- ordered AlAs0.5Sb0.5 (P3m1), +2% (0001) biaxial strain: DFT (PBEsol) a-axis lattice constant 4.260 angstrom, cell parameter along the c axis 6.824 angstrom, density 3.881 g/cm³, avg. NN distance r_NN 2.539 angstrom, distance from antimony to the closest atom in its first coordination shell 2.640 angstrom, longest Sb bond length in the first coordination shell 2.674 angstrom
- HgZnSTe (P3m1), at 6 GPa: DFT (PBEsol) a-axis lattice constant 3.996 angstrom, cell parameter along the c axis 6.942 angstrom, density 7.362 g/cm³, avg. NN distance r_NN 2.433 angstrom, distance from tellurium to the closest atom in its first coordination shell 2.559 angstrom, longest Te bond length in the first coordination shell 2.705 angstrom